Computed values

normal spinel MgGa2O4, (100) slab, terminated by half a layer of Mg over 2 O, from the bulk band edges | r2SCAN meta-GGA | electron affinity (EA): 2.84 eV
C10H8O6Zn [C2/c], (010) surface, ending in 2 H over 2 O, from the bulk band edges | HSE06 hybrid DFT | electron affinity (EA): 3.05 eV